Crystal; Space group; Case; Theory; Ionization energy [eV]; experimental value
LiCuHBr; R3m; (11-20) surface, 5.6 Å film; PBEsol; 5.16; -
GeSi2N4; P2_1/m; (010) surface plane, 5.9 Å thick film; LDA; 6.56; -
cubic aluminum phosphide; -; (110) surface plane, 5.8 Å thick film; LDA; 5.74; -
clinopyroxene magnesium metagermanate; -; (001) surface plane, 5.1 Å thick film; vdW-DF; 6.30; -
germanium; Ia-3; (110) surface plane, film thickness: 4.9 Å, termination: H; LDA; 4.57; -
lutetium scandate; P3m1; (11-20) surface plane, 3.4 Å thick film; LDA; 5.29; -
ordered Sn0.5Ge0.5S; -; 2D sheet; PW91; 4.99; -
Rb2SiBrI5; I4mm; (100) surface, 7.9 Å film; PBEsol; 5.69; -
Al2Ga2N3As; Cm; (010) surface plane, 6.8 Å thick film; PBEsol; 5.20; -
WZ aluminum arsenide; -; (10-10) surface plane, 3.5 Å thick film; rSCAN; 5.95; AlAs (F-43m): ionisation energy 6 eV
MoSeTe; C2/m; 2D sheet, thickness of 2 layers; LDA; 5.06; -
ordered SrZr0.5Ti0.5O3; I4/m; (100) surface plane, 11.2 Å thick film; PBE; 6.22; -
ordered Sc0.75In0.25N; P4/mmm; (110) surface plane, 6.8 Å thick film; HSE06+D3(BJ)-ATM; 4.41; -
ferroelectric lithium tantalate; -; (11-20) surface plane, 7.7 Å thick film; r²SCAN+D3(BJ); 7.35; -
indium monotelluride; R3m; 2D sheet, 1-layer slab; PBE+D3(BJ); 5.45; -
Zn2MgO3; C2/m; (100) surface plane, 13.4 Å thick film; LDA; 4.92; -